Computed values

Fr$_2$PtH$_2$ (I4/mmm, No. 139), Pd$_{Pt}$ center, 1 out of 5 | r2SCAN | substitution energy 0.39 eV
In$_6$AlAs$_6$Sb (Cm, No. 8), Si$_{As}$ center (site 2 of 6), 1 out of 18 | BEEF-vdW | substitution energy 1.43 eV
IrCuAl$_2$ (Cmme, No. 67), Sn$_{Al}$ center (12-fold site), 1 out of 24 | vdW-DF3-opt1 (remark: doubtful: it includes the strain energy of another functional's geometry) | substitution energy 2.42 eV
Ba$_5$Ga$_5$Sn (P-6m2, No. 187), Y$_{Ba}$ center (14-fold site), 1 out of 15 | PET-OMAD-S (machine-learned potential) | substitution energy 0.06 eV
ordered Ge$_{0.4}$Si$_{0.6}$ (I-4m2, No. 119), As$_{Si}$ center (site 2 of 3), 1 out of 18 | SCAN+rVV10 (remark: doubtful: it includes the strain energy of another functional's geometry) | substitution energy 0.64 eV
WMo3Se6Te2 (P-6m2), P substituting for Te, 1 in 6 | rVV10 | substitution energy 0.02 eV
RhGaSe$_3$, Zn$_{Ga}$ center in a sheet, 1 out of 4 | vdW-DF2 (remark: doubtful: it includes the strain energy of another functional's geometry) | substitution energy 0.41 eV
TiS2 (I41/amd), Mo substituting for Ti, 1 in 8 | AM05 (remark: doubtful: it includes the strain energy of another functional's geometry) | substitution energy 2.36 eV
V$_6$RhPt (Pm-3, No. 200), Co$_{Rh}$ center, 1 out of 4 | LDA (remark: doubtful: it includes the strain energy of another functional's geometry) | substitution energy 0.49 eV
PbZnSe$_2$ (P6$_3$mc, No. 186), Ag$_{Pb}$ center, 1 out of 8 | BEEF-vdW (remark: doubtful) | substitution energy 1.38 eV
CaIn$_2$Te$_4$ (Cccm, No. 66), Bi$_{Te}$ center (site 2 of 2), 1 out of 16 | PBEsol | substitution energy 1.48 eV
orthorhombic MnAl$_6$, Pt$_{Mn}$ center, 1 out of 6 | TPSS (remark: doubtful: it includes the strain energy of another functional's geometry) | substitution energy -1.01 eV